Computed values

- C2H4 on unpassivated, bare Cu(100), molecular adsorbate, areal density 0.99 nm⁻²: r2SCAN+rVV10 min. d(C–Cu), adsorbate C to surface Cu 2.18 angstrom, largest change in C-C bond length on adsorption 0.044 angstrom, largest C-H bond length change, adsorbed minus free molecule 0.003 angstrom